Br in bcc Mo at the Σ = 3 symmetric tilt boundary, GB plane (111), rotation axis [1-10], most stable interstitial segregation site, A = 0.69 nm² per solute atom by r²SCAN (remark: this method missed its lab check) → solute segregation energy, referenced to a substitutional site in bulk Mo (negative values favour segregation) -0.76 eV
cubic diindium trioxide, N_O-Zn_In complex, charge -1, spin 1/2, on the In site with 6 O at a mean 2.19 Å, about C1 symmetry, nucleus: In with 5 O at 2.15 to 2.28 Å and 1 N at 2.16 Å, 2.16 Å from the atom with the most spin by r2SCAN on HSE06 geometries → CQ(¹¹⁵In) -118 MHz, Voronoi spin population of the atom -0.006 electrons
arsenic-doped ZnTe (F-43m) with a dopant concentration of 5.6×10²⁰ atoms/cm³ (3.12% of the tellurium replaced), periodic impurity array (q = 0), undoped r2SCAN+rVV10 latt. params., w/o SOC by r²SCAN (remark: not checked against measurements) → number of valence-band holes per acceptor 1
Si(OEt)4 adsorbed on bare TiN(111), ending in Ti, coverage 0.68 per nm², reacted: split into SiC6H15O3 (on Ti) and C2H5O (on Ti), 1 Si-O bond opened by vdW-DF2 (remark: the same calculation in r2SCAN+rVV10 missed its lab check; other products may be lower) → adsorption energy with surface reaction, referenced to the gas-phase molecule (exothermic negative) -3.91 eV
wurtzite Al0.75Sc0.25N with compensating vacancies on 2.08% of the cation sites and compensating vacancies on 2.08% of the N sites, stress-free, one quasi-random Al35Sc12N47 cell, lowest unconstrained path found for polarization reversal in 48 formula units by GGA-PBEsol (remark: not checked against measurements) → polarization reversal barrier 52.1 meV per formula unit
HfO2 (Pca21), F on O's site next to La on Hf's site, charge -1, spin 1/2, on the O site with 3 Hf at a mean 2.10 Å, about C1 symmetry, nucleus: Hf with 6 O at 2.07 to 2.40 Å and 1 F at 2.15 Å, with the most spin by HSE (remark: this charge is never the stable one; the electron may be partly the host's own) → Voronoi spin population of the atom 0.279 electrons, integrated s spin density inside the atomic PAW sphere 0.002 electrons, PAW-sphere p spin population of the atom 0.004 electrons, integrated d spin density inside the atomic PAW sphere 0.233 electrons
reaction NiCl2* → NiCl* + Cl* on Ni-terminated δ-Ni2Si(100) (axes b < a < c) precovered with 5.7 Cl per nm², 1.05 nm² surface supercell by harmonic transition-state theory on rev-vdW-DF2 (remark: this method missed its lab check on clean surfaces' barriers; the saddle has no imaginary mode on a rigid slab) → log10(sr) at 300 °C, with sr the reactive sticking coefficient without blocking by the layer 0.0
formation of gas-phase BiBr3 from crystalline BiBr3, layered, space group C2/m, Z = 2 per primitive cell by PBE0-D4//rev-vdW-DF2 (remark: the same calculation in rev-vdW-DF2 missed its lab check on differences between like compounds) → electronic sublimation energy (no vibrational corrections) 141.0 kJ/mol, ΔH_sub(298 K) 136.1 kJ/mol, D4 dispersion correction to the static sublimation energy 83.4 kJ/mol
N vacancy plus S close to the interface between Si3N4 and a polar face of GaN, 1.4 Å deep in GaN, interface 1, Ga-face (0001) GaN/Si3N4 by TASK (remark: one site in one model; shallow levels aren't counted) → charge state stable throughout the band gap of GaN 1 e
SiH2F-SiH3 + OH⁻ + N(CH3)4⁺ (aqueous Si–Si cleavage, Si cluster model), associative route in 1 M pre-associated etchant with 3 extra explicit solvent waters by PBE0-D3(BJ)/SMD//B3LYP-D4 (remark: this method missed its lab check) → G_rel of the reactant complex (RC) at 25 °C, with the infinitely separated reactants set to zero 26.3 kJ/mol, Gibbs free energy of the intermediate (adduct) relative to the separated reactants at 25 °C -19.5 kJ/mol, free energy of the second transition state (Si–Si bond breaking with hydrogen transfer) with respect to the isolated reactants at 25 °C 7.4 kJ/mol, Gibbs free energy of the product complex relative to the separated reactants at 25 °C -106.8 kJ/mol
GaAlAs2 (space group P-4m2) in which Be replaces 3.12% of the Al atoms (3.4×10²⁰ cm⁻³), ordered alloy, neutral dopants in a periodic supercell, undoped r2SCAN lattice parameters, -42m site symmetry by r²SCAN (remark: not checked against measurements) → mean bond distance between the beryllium atom and its first neighbours 2.300 Å, off-site displacement of the beryllium atom 0.00 Å, average bond length of the replaced host atom before doping 2.454 Å
one H atom on free-standing single-layer 1H-WS2 with an opposite-face S divacancy of minimal separation, activated complex for permeation by r2SCAN+rVV10 → total magnetic moment μ_tot (spin contribution) 1 μB
bare α-Al2O3(0001), band of the umbrella of CH3 bonded to Si (2 modes per cell) at the reacting site after the step SiMe2(NMe2)2 → SiMe2(NMe2)* + NMe2*, 1.4 nm² cell by rev-vdW-DF2 (remark: not checked against measurements; other bonds also changed, which the equation doesn't show; the product may have lower forms) → integrated IR absorption intensity per cell, polarised along the surface normal 10 km/mol
CH3/IrSi(011) (b < a < c setting, Si-terminated) with 10.2 F/nm² preadsorbed, 1.57 nm² surface supercell by rev-vdW-DF2 (remark: the surface itself rearranges; the layer rearranges into a lower form than its reference; an adsorbed state may be short-lived; the layer has a lower arrangement that the search missed; the search may have missed a lower arrangement of the layer; may include a further rebuilding of the surface) → nearest-neighbour C_ads–Ir_surf distance 2.21 Å, intra-adsorbate C–H bond length 1.09 Å
amorphous In-Zn oxide (In:Zn = 2:1), O atom (bonded to 3 In and 1 Zn; 3.70 Å from the defect) at interstitial H (charge -1; as a hydroxyl; nearest metals In at 2.4 Å, In at 2.5 Å, In at 2.6 Å, Zn at 2.6 Å and In at 2.9 Å) by LAK on r2SCAN geometries (remark: such values missed their lab check; a learned potential made the glass; the structure isn't a minimum in HSE06; it may ionize in a larger cell; metals trap two of the electrons, and in HSE06 such forms are almost never as stable as charge +1; includes a lasting rearrangement of the glass; the sign means little, as η is near 1) → nuclear quadrupole coupling constant C_Q of ¹⁷O 1.91 MHz
bilayer of PtSSe (S-Pt-Se from the bottom) on PtSSe (Se-Pt-S from the bottom) sliding from AcB CbA to AcB AcB stacking, stacking sequence read from the bottom up, capital letters denote anions by r2SCAN+rVV10 (remark: not checked against measurements) → unit-cell parameter frozen at the single-layer value 3.607 Å, magnitude of the electrostatic potential step across a lone PtSSe layer on this lattice 0.737 V, interlayer binding energy (in AcB AcB stacking) 22.41 meV/Å², sliding barrier (out of AcB AcB stacking) 53.57 meV per unit cell, sliding barrier per area (out of AcB AcB stacking) 4.756 meV/Å², sliding barrier (out of AcB CbA stacking) 9.88 meV per unit cell
amorphous oxide of Ga and Zn in the atomic ratio 5:1, Zn atom (bonded to 5 O at 2.02 to 2.16 Å), defect-free, melt-quenched sample 7 by r²SCAN (remark: such values missed their lab check; a learned potential made the glass) → C_Q(⁶⁷Zn) 25.4 MHz, asymmetry parameter η of the electric field gradient tensor 0.22
initially bare anatase TiO2(001) surface at an adsorbed HBr coverage of 5.5 nm⁻², removal of one surface atom as H2O(g), surface unit cell of 1.28 nm² by RPBE//r2SCAN+rVV10 (remark: not checked against measurements; a rebuilt layer, which a real surface needn't reach; an upper bound; the starting surface has a lower form) → energy cost of removal at the easiest site found, with any ligands abstracted from the surface 0.14 eV
oxygen vacancy near the interface of silicon (001) with SiO2, 0.0 Å into the Si from interface 1, total charge 0, reaction: Si-Si + NH3 → Si-NH2 + H-Si by HSE06 + transition-state theory with a kT/h prefactor (remark: one path at one site in one model; the bonds that change differ from those named; may include a change elsewhere in the stack; more than one step, with one saddle converged; not checked against measurements) → order of magnitude, log10(k/s⁻¹), of the forward rate with zero-point vibrational energy correction at 125 °C -10.1, order of magnitude, log10(k/s⁻¹), of the forward rate with zero-point vibrational energy correction at 400 °C -0.5, log10 of the reverse-reaction rate per second with zero-point vibrational energy correction, 125 °C -4.5, log10 of the reverse-reaction rate per second with zero-point vibrational energy correction, 400 °C 2.9
gaseous GaH2(SiMe3), name: dihydrido(trimethylsilyl)gallium by binary-encounter-Bethe (BEB) theory on Hartree-Fock orbitals with an ωB97M-V threshold (remark: this method missed its lab check) → σ_max (total electron-impact ionization) 16.0 Å²
Al2SbAs (P-4m2, No. 115), Pd_Al center, alloy with an ordered atomic arrangement by HSE → most positive stable charge 1 e
amorphous oxide of Ga and Zn in the atomic ratio 1:2, Zn atom (bonded to 4 O at 1.89 to 2.05 Å), defect-free, melt-quenched sample 7 by r²SCAN (remark: such values missed their lab check; a learned potential made the glass) → C_Q(⁶⁷Zn) 20.7 MHz, asymmetry parameter η of the electric field gradient tensor 0.46
amorphous In-Ga-Zn oxide (In:Ga:Zn = 1:4:1), H atom (of a hydroxyl; nearest O at 0.961 and 2.34 Å; its O has Zn at 1.96 Å (which has 4 O), Ga at 2.12 Å (5 O), In at 2.52 Å (6 O)) at interstitial H (charge -1; as a hydroxyl; nearest metals Ga at 2.4 Å, Zn at 2.4 Å, Ga at 2.5 Å, Ga at 2.5 Å and In at 2.8 Å) by LAK on r2SCAN geometries (remark: such values missed their lab check, which had only other elements; a learned potential made the glass; metals trap two of the electrons, and in HSE06 such forms are almost never as stable as charge +1) → ²H C_Q 0.314 MHz, asymmetry parameter η of the electric field gradient tensor 0.07
am-Ga2O3, O atom (bonded to 3 Ga; 2.53 Å from the defect) at an O vacancy with one H 2.5 Å away (charge -1; as H on metal; the missing O was bonded to 3 Ga; the metals nearest to the vacant site are Ga at 1.1 Å, Ga at 1.6 Å, Ga at 2.5 Å, Ga at 3.1 Å and Ga at 3.4 Å) by r²SCAN (remark: such values missed their lab check; a learned potential made the glass; metals trap two of the electrons) → nuclear quadrupole coupling constant C_Q of ¹⁷O 5.45 MHz, asymmetry parameter η of the electric field gradient tensor 0.78
elementary step CH2OH* → CH2* + OH* on CoSi2(110) with mixed Co/Si termination by rev-vdW-DF2 (remark: not checked against measurements) → reaction energy at infinite separation of the adsorbed species -1.44 eV
Al–Cl scission step Al(N(CH3)2)2Cl* → Al(N(CH3)2)2* + Cl* on the Al-terminated D023 ZrAl3(110) slab by RPBE//rev-vdW-DF2 (remark: this method puts whole depositions too far uphill) → reaction energy at infinite separation of the adsorbed species -0.09 eV
B1 magnesium monoxide, Ga_Mg-Ga_Mg complex, ground-state configuration in each charge state by HSE (remark: the pair may not be bound; not checked against measurements) → change in defect formation energy at -1.5% volumetric strain under hydrostatic deformation, charge state +2, Fermi level at the VBM 7 meV, change in defect formation energy at +1.5% volumetric strain under hydrostatic deformation, charge state +2, Fermi level at the VBM -5 meV, ΔEf at -2% biaxial strain in the (001) plane, lowest-energy defect orientation, q = +2, EF = E_VBM 94 meV, ΔEf at +2% biaxial strain in the (001) plane, lowest-energy defect orientation, q = +2, EF = E_VBM 26 meV, ΔE_form (-1% strain, uniaxial stress ∥ [110], q = +2, EF at VBM, most stable orientation) 65 meV, ΔE_form (+1% strain, uniaxial stress ∥ [110], q = +2, EF at VBM, most stable orientation) 82 meV
AlGa3P4 (P-43m, No. 215), Zr_Ga center, alloy with an ordered atomic arrangement by r2SCAN with HSE06 band edges (remark: this method missed its lab check on levels) → zero-phonon energy for hole capture at a centre of charge 0 1.42 eV, lattice relaxation energy for hole capture by the 0 charge state 0.11 eV, PL FWHM (300 K, hole capture, initial charge 0) 0.17 eV
loss of one I atom from adsorbed AlHI to the surface, forming AlH* and I*, on Al-terminated NiAl(100) by rev-vdW-DF2 → breaking Al-I bond distance at the TS 3.24 Å, magnitude of the TS imaginary frequency with the slab atoms held fixed 30 cm-1, net atomic Bader charges summed over the adsorbate in the transition state -1.03 e, ΔE_ZPE‡ for the forward reaction -0.01 eV
wurtzite gallium mononitride, Li_Ga-F_i complex, total magnetic moment 0 μB for q = -1 and 1 μB for q = -2 by HISS (remark: a lower electronic state was found; one vibration describes it poorly; such barriers missed their lab check, and real ones can be far lower) → height of the crossing point above the initial-state minimum in the configuration coordinate diagram, electron capture at q = -1 0.55 eV, Eb,p (classical, CC diagram, q = -2 before capture) 0.03 eV
free-standing (011) slab of polar orthorhombic (Pca21) Hf0.5Zr0.5O2 with 8 cation layers, polar c axis, alternating Hf and Zr planes, 3 O adsorbed as peroxide on each surface per 37 Å² cell by one-shot HSE06 on r2SCAN+rVV10 orbitals and geometries (remark: this method missed its lab check; the k-mesh can miss a band edge) → bulk-referenced ionization potential of the positively polarized surface 8.53 eV, bulk-referenced ionization potential of the negatively polarized surface 9.70 eV
α-quartz SiO2(10-10) with 7.6 vicinal silanols per nm², reaction O-H* + Si2Cl6 → O-Si(SiCl3)Cl2* + HCl (first ligand exchange; SiCl3 = trichlorosilyl), 1.31 nm² cell by r2SCAN+rVV10 → new Si-O bond length in the product 1.63 Å, new H-O bond length in the product 0.97 Å